Computed values

HSE06 hybrid DFT predicts that CdPb2SnTe4 [#160] has a calculated Eg^dir of 0.946 eV and a direction-averaged hole mass mh (harmonic mean) of 0.232 m0.
DFT (PBEsol) gives Ag4Al3 [#71] (+2% biaxial strain parallel to (001)) (remark: without LO-TO splitting) a highest phonon wavenumber at q = 0 (without LO–TO splitting) of 292 cm⁻¹.
SCAN predicts that CClO2Pb [#12] (+1% biaxial strain parallel to (010)) has a calculated Eg^dir of 3.482 eV.
PET-OMat-S (machine-learned potential) predicts that body-centered cubic Ta (+1% uniaxial strain parallel to [001]) has an elastic strain energy of 0.441 meV/atom and an axial stress under uniaxial loading (tensile positive) of 0.811 GPa.